- Li4Sr4Sb3As in Pm, light: sun, lifetime: 1, gap: HSE06, bands: semilocal: AMSET (on r2SCAN's bands) electron drift mobility in the PV cell 43.9 cm²/Vs, hole mobility μ_p in the solar cell 58.9 cm²/Vs